Simulation summary

r2SCAN gives Y3Ru2Ni (space group P4/mmm) a lowest optical phonon at the zone centre (negative if imaginary) of 65.89 cm⁻¹.
LDA gives Cs4H4S3Te (space group Cm, monoclinic) (remark: doubtful: it includes the strain energy of another functional's geometry) a formation energy of -0.69 eV per atom.